Simulation summary

1. ScHf7Zr2 in Cmmm: DFT-r2SCAN zz component of the Sc electric-field-gradient tensor in its principal axis system 3.53 ×10²¹ V/m², asymmetry parameter of the electric field gradient at Sc 0.62, Sc quadrupolar coupling magnitude 18.8 MHz, frequency of the uppermost Sc NQR line 3.87 MHz, zz component of the Zr electric-field-gradient tensor in its principal axis system 3.21 ×10²¹ V/m², asymmetry parameter of the electric field gradient at Zr 0.83
2. Rb4PaU3S12 in Im-3m: r2SCAN+rVV10 E_above_hull 1 meV/atom, E_coh 4.93 eV/atom, mass per unit volume 4.94 g/cc, ΔEf with SOC -1.689 eV/atom
3. ZnInBi in F4̄3m, no. 216: r2SCAN+rVV10 shortest Zn–Bi distance 2.94 Å, shortest Zn–In distance 2.94 Å
4. CrWO₄ in Cmmm, no. 65: r2SCAN+U E_above_hull 0.0 meV/atom, mass per unit volume 7.76 g/cc
5. MgBe₂H₆ in Ibam, no. 72: DFT-r2SCAN mean atoms-in-molecules (AIM) charge on Mg 1.68 e, mean atoms-in-molecules (AIM) charge on Be 1.65 e, mean atoms-in-molecules (AIM) charge on H -0.83 e
6. SrRu₂SiP in I4mm, no. 107: DFT-r2SCAN shear modulus μ 69.6 GPa, Young's modulus E 164 GPa, lateral contraction ratio ν 0.18, mass per unit volume 6.43 g/cc, bulk modulus B 69.5 GPa, AU 1.5
7. Sr₆SbAs₂P in P2₁/c, no. 14, Mössbauer signal from 121Sb nuclei: r2SCAN+rVV10 Sb IS vs. InSb 1.28 mm/s, Sb Mössbauer quadrupole coupling constant e²qQ -5.87 mm/s, zz component of the Sb electric-field-gradient tensor in its principal axis system 13.4 ×10²¹ V/m², asymmetry parameter of the electric field gradient at Sb 0.67
8. Zr3Cu4Zn4 in Immm: DFT-r2SCAN Im ε_inter at ħω = 3 eV 12, Im ε_inter at ħω = 5 eV 7.6
9. BiP₂O₆ in Cmcm, no. 63: DFT-r2SCAN mean atomic volume 14.6 Å^3/atom
10. Ca₄CmO(BO₃)₃ in Cm, no. 8: r2SCAN shifted to the HSE06 gap refractive index n (λ → ∞) 1.73, high-frequency dielectric constant 2.98, optical constant n at 589 nm 1.74, long-wavelength Δn 0.023, birefringence (λ = 589 nm) 0.023, V-number 58
11. TiCl₄ in P2₁/c, no. 14: r2SCAN+rVV10 hydrostatic pressure coefficient of the energy gap -126 meV/GPa, computed volume deformation potential of the band gap aV 1.03 eV, computed hydrostatic deformation potential of the lowest direct gap (dE/d ln V) 0.86 eV, bulk modulus B 8.2 GPa
12. SrCaCuS₃ in Cmcm, no. 63: DFT-r2SCAN Ca quadrupolar coupling magnitude 0.543 MHz, frequency of the uppermost Ca NQR line 0.115 MHz, zz component of the Cu electric-field-gradient tensor in its principal axis system -6.79 ×10²¹ V/m², asymmetry parameter of the electric field gradient at Cu 0.50, Cu quadrupolar coupling magnitude 36.1 MHz, frequency of the uppermost Cu NQR line 18.8 MHz
13. LaAu₄Zn₉ in I4/mcm, no. 140: DFT-r2SCAN reflectivity (450 nm) 55 %, reflectivity (550 nm) 63 %, reflectivity (633 nm) 67 %, reflectivity (650 nm) 67 %
14. Cs₄GaCl₅ in I4, no. 79: r2SCAN+rVV10 in-plane electron effective mass m*ab 11 m_0, electron effective mass along c 0.35 m_0
15. Y₂Cu₂Ga in Immm, no. 71: DFT-r2SCAN bare conduction-electron plasma energy Ep 4.02 eV, minimum unscreened plasma energy over polarizations 3.30 eV, lowest plasmon energy ħω_pl 13.50 eV, plasmonic quality factor −ε1/ε2 at 633 nm 0.63, absorptance averaged over the solar spectrum in the opaque limit 38 %, visible light transmittance of a 10 nm film 34 %
16. Mo₈Ru in I4/mmm, no. 139: DFT-r2SCAN elastic constant C11 470 GPa, elastic constant C12 178 GPa, elastic constant C13 181 GPa, elastic constant C33 472 GPa, elastic constant C44 103 GPa, elastic constant C66 96.1 GPa